First-principles data

With r2SCAN+rVV10, we obtain for PbCdCl4 [C2/m] a volume of 27.2 Å³ per atom.
With r2SCAN, we obtain for Sr2PtAu [Amm2] a volume of 27.8 Å³ per atom.
Calculations on Li$_{2}$SbBr$_{6}$ [Pnnm] with r2SCAN+rVV10 yield a volume of 27.0 Å³ per atom.
Calculations on Li2CdCl4 [Imma] with r2SCAN yield a volume of 21.5 Å³ per atom.